Compound; Symmetry; Theory; Computed least direct gap [eV]; Density [g/cm³]; Energy above competing phases [meV/atom]
SrAlSiH; P3m1; HSE06 hybrid DFT; 1.75; 3.14; -55